Computed values

compound	case	method	remark	surface segregation energy from a substitutional site in bulk NiSi2 to the TiN fracture surface (negative if favorable) [eV]
Mn substituting for Ni at the coincidence interface of Si-terminated NiSi2(111) with Ti-terminated TiN(111)	areal solute density 1/0.88 nm⁻², commensurate 7:12 surface cells, θ = 10.9°, ε(TiN) = -2.8%, -2.8%	r2SCAN	not checked against measurements; an idealized interface, with no sites tried inside the TiN; the conductor would break within itself first	3.01